DFT-PBEsol predicts that Y6Cd2AlGaS14 in P3 has an E_mix (ref. Y3CdAlS7 and Y3CdGaS7, both P63) of -0.011 meV per atom.